Q: What does DFT-HSE06 give for a neutral O self-interstitial (O_{i}) in SrCu2B2O6 (I4/mcm, #140) (44-atom cell, from the pure elements) (remark: not the ground state; doubtful: it includes the strain energy of another functional's geometry)?
A: The ΔEf is 2.74 eV.

Task: estimate the DFT-HSE06 result for the (001) Mg4CuIn surface (C2/c, #15) (9.9 Å film).
Answer: computed E_gap 0.00 eV

Q: What does DFT-r2SCAN give for a neutral Zr-on-Hf antisite (Zr_{Hf}) (next to 4 C and 2 N) in Hf5ZrC3N3 (Amm2, #38) (24-atom cell)?
A: The electronic density of states near the Fermi level (within about 0.4 eV) is 0.211 states/eV per atom.

Q: What does DFT-HSE06 give for a W-on-Sc substitution (W_{Sc}) in ScZrRh2 (P4/mmm, #123) (1 in 8)?
A: The electronic density of states near the Fermi level (within about 0.4 eV) is 0.449 states/eV per atom.